| Compound | Space group | Theory | Density of states within about 0.2 eV of the Fermi level [states/eV per atom] |
|---|---|---|---|
| Hf2MoSi2 | P4/mbm | HSE06 | 0.217 |